Relaxed structures from a DFT study of In on Zn's site next to a vacancy of Se in ZnSe (F-43m)

They can include metastable forms and reference structures, such as a clean host or a free molecule. Learned potentials proposed many of the starting structures, and made any amorphous part.

A periodic cell (InSe127Zn127, charge -1), relaxed in r2SCAN:
255
Lattice="-11.3332 11.3332 11.3332 11.3332 -11.3332 11.3332 11.3332 11.3332 -11.3332" pbc="T T T"
Se 9.923 9.908 -9.909
Zn 11.345 8.492 -8.487
Se 7.109 9.908 -7.104
Zn 8.513 8.49 -5.674
Zn 5.703 11.339 -5.704
Se 7.098 7.074 -4.256
Se 12.756 7.064 -4.256
Se 4.307 9.907 -4.308
Se 9.924 9.912 -4.254
Se 7.092 12.755 -4.256
Se 4.249 15.58 -4.248
Zn 8.514 5.643 -2.855
Zn 2.913 11.354 -2.915
Zn 5.666 2.838 -2.827
Zn 17.014 2.861 -2.818
Zn 14.198 5.686 -2.816
Zn 5.678 8.494 -2.846
Zn 11.345 8.489 -2.84
Zn 8.506 11.333 -2.842
Zn 5.672 14.171 -2.833
Zn 2.831 16.992 -2.825
Se 4.243 1.422 -1.407
Se 9.922 1.417 -1.414
Se 15.586 1.424 -1.42
Se 7.096 4.244 -1.416
Se 1.415 4.259 -1.413
Se 12.76 4.254 -1.422
Se 4.274 7.063 -1.429
Se 9.919 7.072 -1.429
Se 7.091 9.915 -1.425
Se 4.261 12.755 -1.423
Se 1.42 15.578 -1.413
Se 7.083 15.577 -1.402
Se 4.243 18.407 -1.401
Se 1.395 21.241 -1.39
Zn 5.657 0 0.007
Zn 11.334 0.003 0.008
Zn 17.002 0.008 0.001
Zn 22.653 0.008 0.01
Zn 2.822 2.841 0.001
Zn 8.507 2.829 0.005
Zn 14.184 2.85 0.005
Zn 5.684 5.662 -0.005
Zn 11.343 5.669 -0.003
Zn 2.875 8.525 -0.041
Zn 8.509 8.497 -0.011
Zn 5.676 11.339 -0.012
Zn 2.772 14.098 0.015
Zn -0.005 16.977 0.01
Zn 5.644 16.976 0.015
Zn 2.825 19.824 0.014
Se 1.316 12.62 1.32
Se 4.245 -1.421 1.425
Se 9.91 -1.415 1.42
Se 15.589 -1.416 1.418
Se 1.413 1.422 1.423
Se 7.081 1.416 1.42
Se 12.758 1.422 1.414
Se 18.42 1.425 1.414
Se -1.418 4.267 1.416
Se 4.256 4.251 1.414
Se 9.922 4.251 1.416
Se 15.603 4.274 1.406
Se 1.428 7.084 1.367
Se 7.09 7.087 1.414
Se 12.756 7.09 1.408
Se 4.268 9.918 1.411
Se 9.919 9.919 1.411
Se 7.085 12.75 1.423
Se 4.22 15.545 1.413
Se -1.417 15.558 1.417
Se 1.415 18.401 1.427
Zn 5.659 -2.844 2.846
Zn 11.325 -2.828 2.844
Zn 2.828 0 2.838
Zn 8.491 -0.004 2.845
Zn 14.169 0.002 2.836
Zn 19.842 0.008 2.82
Zn 5.665 2.831 2.838
Zn 11.33 2.825 2.836
Zn -0.01 2.851 2.824
Zn 17 2.851 2.826
Zn 2.842 5.667 2.818
Zn 8.507 5.67 2.829
Zn 14.164 5.659 2.826
Zn 5.677 8.506 2.832
Zn 11.344 8.505 2.826
Zn 8.507 11.336 2.835
Zn 2.816 11.365 2.759
Zn -0.038 14.046 2.796
Zn 5.66 14.169 2.841
Zn -2.824 16.977 2.83
Zn 2.819 16.965 2.844
Zn 0.257 8.242 3.094
Se -1.411 1.421 4.247
Se 15.593 1.423 4.24
Se 12.744 4.249 4.242
Se -4.247 4.259 4.25
Se 1.411 4.269 4.245
Se 7.08 4.26 4.242
Se 4.246 7.094 4.245
Se 9.918 7.095 4.242
Se -1.514 12.619 4.15
Se 4.232 12.739 4.236
Se 1.381 15.52 4.216
Se -1.407 18.401 4.249
Se 9.907 -4.243 4.257
Se 1.432 -1.425 4.267
Se 7.077 -1.423 4.257
Se 12.751 -1.412 4.25
Se 4.244 1.417 4.253
Se 9.915 1.412 4.252
Se -1.468 7.082 4.264
Se 15.555 7.068 4.257
Se 7.087 9.921 4.254
Se 1.426 9.956 4.261
Se -4.247 15.577 4.254
Se 7.077 15.587 4.261
Se 4.243 18.397 4.257
Zn -2.819 14.098 5.606
Zn 5.683 -5.647 5.699
Zn 2.863 -2.836 5.697
Zn 8.508 -2.816 5.699
Zn 14.171 -2.839 5.657
Zn 0.004 0 5.662
Zn 5.661 -0.004 5.677
Zn 11.328 -0.009 5.686
Zn -2.833 2.841 5.657
Zn 2.828 2.843 5.662
Zn 8.496 2.838 5.66
Zn 14.168 2.838 5.655
Zn -0.016 5.667 5.677
Zn 5.664 5.673 5.664
Zn 11.333 5.674 5.656
Zn 16.987 5.667 5.661
Zn -2.876 8.525 5.71
Zn 2.847 8.514 5.682
Zn 8.504 8.503 5.67
Zn 14.156 8.495 5.672
Zn 5.665 11.345 5.66
Zn -5.748 11.354 5.746
Zn -0.074 11.365 5.65
Zn 2.825 14.167 5.66
Zn -5.659 16.992 5.665
Zn 0.01 16.965 5.653
Se 9.905 -7.059 7.105
Se 12.756 -4.265 7.056
Se 7.103 -4.237 7.118
Se 4.292 -1.432 7.126
Se 9.925 -1.41 7.109
Se 1.419 1.417 7.078
Se 7.074 1.432 7.066
Se 12.759 1.43 7.068
Se -1.421 4.25 7.091
Se 4.243 4.261 7.078
Se 9.912 4.267 7.061
Se -4.263 7.063 7.109
Se 1.411 7.094 7.08
Se 7.082 7.087 7.082
Se 12.742 7.077 7.092
Se -7.142 9.907 7.141
Se -1.423 9.918 7.102
Se 4.256 9.927 7.091
Se 9.917 9.918 7.09
Se 1.402 12.739 7.067
Se -4.257 12.755 7.095
Se 7.079 12.757 7.087
Se -1.421 15.545 7.054
Se -7.082 15.58 7.083
Se 4.248 15.582 7.082
Zn 11.325 -8.482 8.501
Zn 14.16 -5.666 8.488
Zn 11.325 -2.899 8.525
Zn 2.843 -0.004 8.495
Zn 8.489 0.038 8.517
Zn 0.004 2.831 8.5
Zn 5.661 2.834 8.495
Zn 11.329 2.853 8.485
Zn -2.839 5.662 8.518
Zn 2.83 5.673 8.499
Zn 8.495 5.658 8.5
Zn -5.68 8.495 8.513
Zn -0.002 8.506 8.511
Zn 5.672 8.502 8.506
Zn 11.326 8.492 8.509
Zn -8.538 11.339 8.537
Zn -2.846 11.339 8.51
Zn 2.826 11.345 8.499
Zn 8.5 11.341 8.503
Zn 0.007 14.169 8.495
Zn 8.566 -5.587 8.587
Zn 5.768 -2.798 8.602
Se 12.899 -1.466 9.759
Se 9.913 -9.908 9.921
Se 7.09 -7.053 9.925
Se 4.284 -4.237 9.937
Se 1.423 -1.423 9.911
Se -1.414 1.416 9.915
Se 4.232 1.431 9.908
Se 9.941 1.45 9.887
Se 7.079 4.246 9.913
Se 1.408 4.26 9.915
Se -1.42 7.087 9.924
Se 4.248 7.087 9.916
Se 9.914 7.071 9.923
Se -4.259 9.915 9.925
Se 1.42 9.921 9.921
Se 7.088 9.918 9.922
Se 9.874 -4.128 10.014
Se 7.186 -1.361 10.02
Zn 11.26 -0.327 11.153
Zn 8.496 -8.475 11.33
Zn 11.26 -5.638 11.255
Zn 2.865 -2.816 11.343
Zn 0.01 -0.004 11.326
Zn 5.683 0.038 11.324
Zn -2.829 2.829 11.341
Zn 2.826 2.838 11.33
Zn 8.494 2.803 11.329
Zn -0.005 5.67 11.341
Zn 5.666 5.658 11.33
Zn -2.845 8.497 11.343
Zn 2.836 8.502 11.339
Zn 8.504 8.492 11.338
Zn 5.753 -5.587 11.401
In 9.217 -1.651 12.046
Se 7.179 -4.128 12.708
Se 1.418 1.412 12.749
Se 4.228 4.266 12.746
Se 7.089 7.071 12.748
Se 4.275 -1.411 12.759
Se 7.056 1.447 12.775
Se -1.419 4.251 12.757
Se -4.263 7.072 12.753
Se 1.408 7.094 12.752
Zn 8.42 -5.638 14.094
Zn 8.324 -0.332 14.095
Zn 5.691 -2.899 14.159
Zn 2.853 -0.01 14.162
Zn 0.002 2.825 14.165
Zn 5.653 2.851 14.162
Zn -2.837 5.669 14.178
Zn 2.823 5.674 14.167
Zn 5.675 8.492 14.161
Se 1.416 -1.412 15.585
Se -1.42 1.422 15.593
Se 4.235 1.43 15.593
Se 1.408 4.249 15.578
Se 4.258 7.077 15.576
Se 6.925 -1.466 15.732
Zn 0.002 0.002 17.003
Zn 2.821 2.837 17.002
Zn -2.829 2.851 17.018
Zn -0.008 5.659 16.999
Se 1.406 1.423 18.428

A periodic cell (InSe127Zn127, charge -1), relaxed in HSE06:
255
Lattice="-11.4021 11.4021 11.4021 11.4021 -11.4021 11.4021 11.4021 11.4021 -11.4021" pbc="T T T"
Se 9.976 9.976 -9.976
Zn 8.56 11.413 -8.55
Se 7.14 9.974 -7.133
Se 12.815 9.977 -7.129
Zn 8.551 8.543 -5.696
Zn 14.244 8.547 -5.71
Se 9.977 4.277 -4.252
Se 15.682 4.28 -4.275
Se 7.118 7.119 -4.274
Se 12.832 7.116 -4.277
Se 9.977 9.975 -4.275
Se 7.124 12.835 -4.278
Zn 2.853 5.695 -2.855
Zn 11.41 8.55 -2.852
Zn 8.545 11.401 -2.853
Zn 5.701 2.851 -2.835
Zn 11.407 2.87 -2.815
Zn 17.115 2.873 -2.836
Zn 8.548 5.705 -2.84
Zn 14.275 5.713 -2.836
Zn 5.682 8.544 -2.848
Zn 5.686 14.245 -2.843
Zn 2.842 17.089 -2.843
Se 4.263 1.435 -1.409
Se 9.975 1.434 -1.403
Se 15.701 1.443 -1.404
Se 1.421 4.295 -1.417
Se 7.112 4.291 -1.408
Se 12.844 4.299 -1.404
Se 4.243 7.138 -1.414
Se 9.977 7.135 -1.42
Se 7.114 9.976 -1.431
Se 4.255 12.812 -1.427
Se 9.975 12.813 -1.417
Se 7.11 15.654 -1.401
Se 4.251 18.513 -1.401
Zn 5.689 0.007 0.01
Zn 11.415 0.013 0.012
Zn 17.125 0.01 0.011
Zn 2.84 2.875 0.008
Zn 8.542 2.863 0.009
Zn 14.303 2.901 0.018
Zn 5.669 5.714 0.007
Zn 11.412 5.723 0.011
Zn 0.038 5.767 0.028
Zn 2.771 8.514 0.048
Zn 8.543 8.558 0
Zn 5.675 11.382 0.003
Zn 2.753 14.155 0.011
Zn 8.544 14.23 0.013
Zn 5.659 17.062 0.016
Zn 2.827 19.946 0.013
Se 4.258 -1.426 1.428
Se 9.978 -1.424 1.427
Se 15.694 -1.425 1.426
Se 1.406 1.442 1.426
Se 18.546 1.443 1.427
Se 7.1 1.451 1.433
Se 12.855 1.453 1.419
Se -1.423 4.316 1.428
Se 4.205 4.345 1.444
Se 9.977 4.293 1.426
Se 15.752 4.35 1.408
Se 7.108 7.144 1.423
Se 12.845 7.145 1.427
Se 4.241 9.971 1.423
Se 9.976 9.976 1.426
Se 1.269 12.672 1.361
Se 7.109 12.808 1.429
Se 4.213 15.616 1.414
Se 1.405 18.511 1.429
Se 1.222 7.318 1.514
Zn 2.827 0.009 2.842
Zn 8.539 0.011 2.839
Zn 14.266 0.01 2.841
Zn 5.652 2.898 2.835
Zn 11.412 2.865 2.841
Zn 17.121 2.884 2.845
Zn 8.542 5.723 2.839
Zn 14.286 5.72 2.846
Zn 2.712 5.833 2.814
Zn 2.778 11.374 2.847
Zn -0.029 14.181 2.847
Zn 5.671 14.231 2.849
Zn 2.829 17.074 2.849
Zn -0.019 2.884 2.851
Zn 5.671 8.564 2.854
Zn 11.413 8.561 2.852
Zn 8.543 11.392 2.854
Zn -2.838 17.074 2.854
Zn -0.011 19.945 2.855
Zn -0.561 9.064 3.029
Zn -2.33 10.833 3.031
Se 7.117 -1.426 4.257
Se 12.836 -1.423 4.255
Se -1.425 1.437 4.283
Se 4.252 1.442 4.256
Se 9.978 1.434 4.255
Se 15.694 1.44 4.26
Se -4.263 4.306 4.267
Se 1.41 4.303 4.275
Se 7.107 4.302 4.254
Se 12.842 4.292 4.26
Se 4.243 7.141 4.272
Se 9.974 7.14 4.269
Se 1.409 9.987 4.33
Se 7.112 9.977 4.284
Se -1.415 12.81 4.329
Se 4.238 12.81 4.263
Se 9.976 12.816 4.273
Se -4.262 15.645 4.272
Se 1.407 15.64 4.263
Se 7.111 15.662 4.263
Se -1.426 18.515 4.284
Se 4.259 18.513 4.263
Se -1.449 7.111 4.356
Se -4.29 9.953 4.355
Zn 14.274 -2.858 5.66
Zn 8.555 -2.847 5.682
Zn -0.001 0.008 5.705
Zn 5.68 0.007 5.667
Zn 11.397 -0.004 5.682
Zn 17.117 0.007 5.684
Zn -2.853 2.874 5.701
Zn 2.836 2.872 5.689
Zn 8.543 2.873 5.66
Zn 14.257 2.856 5.684
Zn -5.7 5.703 5.706
Zn -0.008 5.702 5.731
Zn 5.675 5.715 5.688
Zn 11.409 5.716 5.683
Zn 2.834 8.56 5.719
Zn 8.542 8.552 5.706
Zn -5.699 11.395 5.73
Zn 5.676 11.405 5.703
Zn -2.842 14.235 5.718
Zn 2.846 14.249 5.709
Zn 8.547 14.244 5.692
Zn -5.687 17.077 5.688
Zn 0.002 17.079 5.703
Zn 5.698 17.101 5.691
Zn -2.895 8.507 5.762
Zn 0.038 11.44 5.757
Se 7.127 -4.274 7.102
Se 12.86 -4.305 7.063
Se 4.27 -1.423 7.103
Se 9.976 -1.425 7.105
Se 15.693 -1.431 7.092
Se 1.432 1.429 7.128
Se 12.829 1.427 7.098
Se 7.097 1.459 7.063
Se 4.268 4.283 7.125
Se 9.97 4.291 7.092
Se 15.672 4.271 7.128
Se 7.119 7.119 7.128
Se 12.834 7.124 7.124
Se -1.427 9.976 7.148
Se 9.975 9.977 7.128
Se 7.116 12.832 7.126
Se -7.119 15.67 7.125
Se -1.428 4.265 7.159
Se -4.307 7.095 7.196
Se 1.425 7.126 7.157
Se -7.138 9.975 7.159
Se 4.277 9.978 7.151
Se -4.276 12.827 7.157
Se 1.45 12.853 7.189
Zn 8.555 -5.697 8.532
Zn 11.43 -2.903 8.48
Zn 5.705 -2.847 8.532
Zn 8.499 0.029 8.48
Zn 14.268 -0.002 8.509
Zn 5.695 2.854 8.547
Zn 11.4 2.867 8.508
Zn 11.401 8.546 8.549
Zn 8.549 11.41 8.55
Zn 11.405 -8.533 8.553
Zn 2.868 0.004 8.553
Zn 0.004 2.84 8.567
Zn -2.856 5.681 8.589
Zn 2.85 5.701 8.567
Zn 8.543 5.683 8.554
Zn -5.722 8.547 8.589
Zn 5.705 8.548 8.563
Zn -0.007 8.559 8.567
Zn -8.563 11.406 8.567
Zn -2.844 11.395 8.567
Zn 2.869 11.408 8.587
Se 10.022 -4.299 9.917
Se 12.862 -1.467 9.892
Se 7.102 -1.379 9.917
Se 9.934 1.461 9.891
Se 9.975 -9.965 9.972
Se 7.142 -7.097 9.983
Se 4.304 -4.26 9.983
Se 1.437 -1.427 9.972
Se 4.294 1.422 9.984
Se 7.137 4.244 9.988
Se 1.435 4.264 9.993
Se 12.812 4.255 9.975
Se -1.425 7.119 9.999
Se 4.29 7.113 9.994
Se 9.975 7.115 9.971
Se -4.284 9.978 9.999
Se 1.433 9.976 9.999
Se 7.135 9.978 9.982
Se 12.813 9.976 9.985
Zn 11.248 -0.153 11.194
Zn 11.392 -11.392 11.403
Zn 8.574 -8.518 11.409
Zn 5.838 -5.564 11.435
Zn 2.883 -2.828 11.409
Zn 0.01 -0.009 11.403
Zn 5.766 0.039 11.43
Zn 2.874 2.841 11.41
Zn 8.513 2.772 11.449
Zn 0.007 5.69 11.412
Zn 5.713 5.67 11.409
Zn 11.382 5.675 11.405
Zn -2.861 8.542 11.414
Zn 2.863 8.543 11.411
Zn 8.558 8.543 11.402
In 9.276 -2.126 11.482
Se 7.321 -4.081 12.763
Se 4.316 -1.423 12.83
Se 1.442 1.407 12.828
Se 4.344 4.206 12.846
Se 9.97 4.241 12.825
Se -1.426 4.259 12.83
Se -4.3 7.103 12.824
Se 1.45 7.101 12.835
Se 7.143 7.108 12.826
Se 7.317 1.223 12.916
Zn 8.548 -5.616 14.243
Zn 5.786 -2.854 14.243
Zn 5.832 2.713 14.216
Zn 0.008 2.827 14.244
Zn -2.861 5.686 14.246
Zn 2.897 5.653 14.237
Zn -5.716 8.542 14.246
Zn 0.011 8.54 14.241
Zn 5.723 8.543 14.241
Zn 2.883 -0.019 14.253
Se 4.306 -4.262 15.669
Se 1.437 -1.425 15.685
Se 4.303 1.411 15.677
Se 1.441 4.252 15.659
Se -1.427 7.117 15.659
Se 4.301 7.107 15.656
Zn 2.873 -2.852 17.103
Zn 0.008 -0.001 17.107
Zn 2.872 2.837 17.091
Zn 0.006 5.68 17.069
Se 1.429 1.432 18.531
Se -1.424 4.271 18.505

A periodic cell (InSe127Zn127, charge +3), relaxed in DD-r2SCAN (15.6% exact exchange):
255
Lattice="-11.328 11.328 11.328 11.328 -11.328 11.328 11.328 11.328 -11.328" pbc="T T T"
Zn 11.324 8.494 -8.487
Se 9.911 7.079 -7.079
Se 7.084 9.902 -7.082
Zn 5.663 5.668 -5.664
Zn 8.5 8.484 -5.661
Zn 5.675 11.278 -5.652
Se 12.741 7.082 -4.253
Se 9.911 9.912 -4.251
Se 4.25 4.253 -4.246
Se 9.914 4.252 -4.245
Se 7.077 7.081 -4.25
Se 4.246 9.902 -4.243
Se 7.079 12.738 -4.248
Zn 14.146 5.651 -2.862
Zn 5.664 2.851 -2.828
Zn 2.835 5.67 -2.833
Zn 8.486 5.661 -2.842
Zn 5.666 8.484 -2.827
Zn 11.328 8.494 -2.843
Zn 8.512 11.306 -2.815
Zn 5.702 14.046 -2.717
Zn 2.769 17.057 -2.71
Se 4.261 1.431 -1.402
Se 9.914 1.421 -1.413
Se 1.424 4.243 -1.423
Se 7.082 4.252 -1.414
Se 12.742 4.251 -1.416
Se 4.248 7.078 -1.416
Se 9.896 7.092 -1.431
Se 1.41 9.904 -1.411
Se 7.076 9.912 -1.416
Se 4.222 12.708 -1.379
Se 1.397 15.563 -1.397
Zn 14.145 2.783 -0.057
Zn -0.006 0.006 0.006
Zn 5.662 0.018 0.026
Zn 2.833 2.845 0.009
Zn 8.488 2.831 -0.004
Zn 0.026 5.666 -0.017
Zn 5.66 5.664 -0.001
Zn 11.279 5.66 -0.048
Zn 2.84 8.493 -0.003
Zn 8.485 8.493 0
Zn 0.006 11.334 -0.005
Zn 5.671 11.3 0.029
Zn 2.825 14.158 0.031
Zn -0.018 16.994 0.026
Se 4.252 -1.411 1.424
Se 9.917 -1.41 1.424
Se 1.424 1.411 1.41
Se 7.085 1.424 1.424
Se 12.744 1.418 1.416
Se 18.42 1.397 1.398
Se -1.398 4.235 1.398
Se 15.601 4.231 1.383
Se 4.251 4.251 1.419
Se 9.911 4.251 1.415
Se 1.423 7.075 1.411
Se 7.074 7.082 1.413
Se 12.715 7.116 1.387
Se -1.418 9.912 1.416
Se 4.243 9.902 1.427
Se 9.906 9.916 1.413
Se 1.41 12.739 1.424
Se 7.076 12.744 1.417
Se -1.424 15.571 1.425
Se 4.246 15.571 1.427
Se 1.41 18.404 1.424
Se -1.411 21.232 1.41
Zn 13.782 5.302 2.455
Zn 5.661 -2.831 2.844
Zn 2.834 0.004 2.841
Zn 8.483 -0.009 2.834
Zn 14.134 -0.045 2.807
Zn 19.826 -0.03 2.826
Zn 16.927 2.711 2.77
Zn 0.03 2.83 2.826
Zn 5.658 2.833 2.835
Zn 11.271 2.783 2.817
Zn -2.711 5.729 2.77
Zn 2.843 5.667 2.832
Zn 8.465 5.651 2.819
Zn 0.045 8.522 2.807
Zn 5.662 8.49 2.838
Zn 11.26 8.487 2.841
Zn 2.84 11.332 2.835
Zn 8.485 11.328 2.835
Zn -2.783 11.385 2.817
Zn 0.009 14.172 2.834
Zn 5.666 14.156 2.845
Zn -2.834 16.998 2.835
Zn 2.831 16.995 2.844
Se 4.25 -4.25 4.249
Se 9.912 -4.248 4.25
Se 1.426 -1.426 4.244
Se -1.38 1.38 4.223
Se 4.249 1.416 4.249
Se 15.573 1.369 4.246
Se 1.426 4.243 4.246
Se -1.369 7.082 4.246
Se 9.876 7.081 4.247
Se 7.074 9.915 4.247
Se 4.248 12.744 4.25
Se 15.578 -4.248 4.25
Se 7.077 -1.418 4.251
Se 12.738 -1.424 4.253
Se 9.897 1.403 4.261
Se 7.075 4.246 4.251
Se 12.711 4.231 4.274
Se 4.248 7.078 4.25
Se -4.231 9.945 4.274
Se 1.423 9.917 4.253
Se -1.403 12.759 4.261
Se -4.246 15.581 4.251
Se 1.418 15.579 4.251
Zn 14.098 2.711 5.6
Zn -2.711 8.558 5.6
Zn 11.326 -5.66 5.664
Zn 2.837 -2.838 5.662
Zn 8.494 -2.835 5.659
Zn 14.159 -2.843 5.662
Zn 0.028 -0.028 5.672
Zn 5.664 0.002 5.66
Zn 11.31 -0.026 5.662
Zn -2.718 2.718 5.702
Zn 2.844 2.828 5.667
Zn 8.477 2.828 5.664
Zn 0.05 5.653 5.676
Zn 5.66 5.664 5.664
Zn 11.246 5.673 5.656
Zn 2.843 8.497 5.662
Zn 8.465 8.509 5.677
Zn 0.026 11.346 5.662
Zn 5.66 11.329 5.664
Zn -2.828 14.179 5.664
Zn 2.835 14.161 5.659
Zn -0.002 16.992 5.66
In -5.276 5.276 6.053
Se 7.082 -4.25 7.075
Se 12.746 -4.251 7.078
Se 4.246 -1.413 7.075
Se 9.904 -1.424 7.085
Se 1.416 1.416 7.077
Se 7.075 1.414 7.083
Se 12.725 1.397 7.093
Se -1.41 4.249 7.08
Se 9.902 4.244 7.085
Se 4.247 4.25 7.078
Se 1.426 7.082 7.085
Se 7.075 7.078 7.082
Se 12.71 7.055 7.098
Se -7.055 9.945 7.098
Se -1.398 9.931 7.093
Se 4.251 9.91 7.078
Se 9.911 9.914 7.077
Se 7.082 12.742 7.076
Se -4.244 12.754 7.085
Se 1.424 12.752 7.085
Se 4.25 15.574 7.075
Se 15.45 4.144 7.185
Se -4.144 7.205 7.185
Zn 11.323 -8.488 8.497
Zn 8.5 -5.664 8.477
Zn 5.677 -2.819 8.466
Zn 11.337 -2.833 8.484
Zn 2.834 0 8.485
Zn 8.497 0.005 8.488
Zn 14.153 -0.03 8.499
Zn 0.022 2.816 8.513
Zn 5.666 2.842 8.486
Zn 11.307 2.828 8.501
Zn 2.844 5.662 8.501
Zn 8.477 5.664 8.5
Zn 0.03 8.502 8.499
Zn 5.658 8.493 8.495
Zn 11.271 8.511 8.545
Zn -2.828 11.349 8.5
Zn 2.833 11.319 8.484
Zn 8.488 11.333 8.497
Zn -8.511 11.385 8.545
Zn -0.005 14.159 8.488
Zn 5.664 14.156 8.477
Zn -2.718 5.626 8.611
Zn -5.729 8.558 8.618
Se 7.084 -7.084 9.902
Se 9.925 -4.261 9.897
Se 4.246 -4.247 9.877
Se 1.412 -1.412 9.907
Se 7.076 -1.414 9.912
Se -1.415 1.415 9.913
Se 4.235 1.432 9.897
Se 9.907 1.413 9.915
Se -4.249 4.249 9.919
Se 7.075 4.246 9.914
Se 1.416 4.252 9.912
Se -1.38 7.106 9.949
Se 4.249 7.079 9.912
Se 9.897 7.067 9.926
Se -9.912 9.912 9.91
Se -4.236 9.931 9.931
Se 1.424 9.918 9.917
Se 7.085 9.904 9.905
Se 4.261 12.731 9.897
Se -7.083 7.083 9.96
Zn 5.655 -5.655 11.247
Zn 8.5 -8.5 11.307
Zn 2.841 -2.841 11.261
Zn 8.545 -2.817 11.271
Zn 0.001 -0.001 11.33
Zn 5.667 0.048 11.28
Zn 2.834 2.843 11.328
Zn 8.497 2.84 11.324
Zn 5.664 5.668 11.327
Zn 2.834 8.488 11.325
Zn 8.483 8.495 11.337
Zn -0.006 11.322 11.323
Zn 5.662 11.302 11.311
Zn -2.816 2.816 11.351
Zn -5.653 5.653 11.378
Zn 0.028 5.657 11.357
Zn -8.522 8.522 11.373
Zn -2.83 8.502 11.359
Se 7.097 -4.274 12.711
Se 4.211 -1.387 12.715
Se 1.412 1.422 12.741
Se 7.076 1.417 12.743
Se -1.417 4.252 12.745
Se 4.246 4.254 12.741
Se 7.077 7.077 12.747
Se 4.252 9.904 12.739
Se -4.244 7.082 12.754
Se 1.426 7.085 12.754
Zn 6.025 -2.455 13.783
Zn 5.677 2.863 14.147
Zn 2.841 0.068 14.169
Zn 0 2.843 14.163
Zn -2.828 5.662 14.173
Zn 2.838 5.666 14.166
Zn -0.004 8.488 14.163
Zn 5.661 8.485 14.16
Se 7.184 -7.184 15.451
Se 1.387 -1.387 15.54
Se -1.432 1.432 15.564
Se 4.246 1.451 15.575
Se -4.251 4.25 15.576
Se 1.413 4.254 15.575
Zn -0.049 0.048 16.996
Zn 5.655 0.081 16.984
Zn -2.842 2.842 16.995
Zn 2.818 2.863 17.005
Zn -5.665 5.664 16.988
Zn 2.454 -2.455 17.354
Se 1.414 1.417 18.405
Se -1.414 4.246 18.404
Se -1.414 1.413 21.236
